{"compound": "orthorhombic Na2LiAlAs2", "space_group": "Cmce", "method": "r²SCAN", "computed least direct gap [eV]": 1.96}
{"compound": "monoclinic PSeS3", "space_group": "P21/c", "method": "HSE06", "computed least direct gap [eV]": 2.62, "computed band gap with spin-orbit coupling [eV]": 2.54}
{"compound": "trigonal LiTlPuCl6", "space_group": "P-31c", "method": "r2SCAN+rVV10", "computed least direct gap [eV]": 1.03, "computed band gap with spin-orbit coupling [eV]": 0.98}
{"compound": "AgPdP2O7", "space_group": "C2", "method": "HSE06", "computed least direct gap [eV]": 0.91}
{"compound": "cubic RaSrMnAmO6", "space_group": "F-43m", "method": "HSE06", "computed least direct gap [eV]": 2.22}
{"compound": "Cs2PtCl4F2", "space_group": "I4/mmm", "method": "HSE06", "computed least direct gap [eV]": 3.20, "computed band gap with spin-orbit coupling [eV]": 3.13, "computed least direct gap with spin-orbit coupling [eV]": 3.13}
{"compound": "Tutton salt Rb2Cu(SO4)2·6H2O", "method": "r²SCAN", "computed least direct gap [eV]": 1.47}
{"compound": "monoclinic Hg2BrF", "space_group": "Cm", "method": "HSE06", "computed least direct gap [eV]": 3.15, "computed band gap with spin-orbit coupling [eV]": 2.58, "computed least direct gap with spin-orbit coupling [eV]": 3.06}
{"compound": "Cs3Pa2UAs6", "space_group": "C2/m", "method": "HSE06", "computed least direct gap [eV]": 1.35}
{"compound": "KMnP3O9", "space_group": "R3", "method": "r2SCAN+U", "computed least direct gap [eV]": 4.37}
{"compound": "monoclinic Pb3(XeF2)11(PF6)6", "space_group": "C2/m", "method": "HSE06", "computed least direct gap [eV]": 4.41, "computed band gap with spin-orbit coupling [eV]": 4.25, "computed least direct gap with spin-orbit coupling [eV]": 4.25}
{"compound": "SrV2(PO4)2·2H2O", "space_group": "C2/m", "method": "HSE06", "computed least direct gap [eV]": 4.20}
{"compound": "monoclinic Cs3TlCe2Te6", "space_group": "C2/m", "method": "HSE06", "computed least direct gap [eV]": 0.97, "computed band gap with spin-orbit coupling [eV]": 0.80, "computed least direct gap with spin-orbit coupling [eV]": 0.80}
{"compound": "triclinic C9H9Cl2N3O3S", "space_group": "P-1", "method": "HSE06", "computed least direct gap [eV]": 5.03, "computed band gap with spin-orbit coupling [eV]": 5.00}
{"compound": "Rb2KCaCl5", "space_group": "Immm", "method": "HSE06", "computed least direct gap [eV]": 5.75, "computed band gap with spin-orbit coupling [eV]": 5.72}
{"compound": "monoclinic AcH2F6", "space_group": "C2/m", "method": "HSE06", "computed least direct gap [eV]": 4.12, "computed band gap with spin-orbit coupling [eV]": 3.98}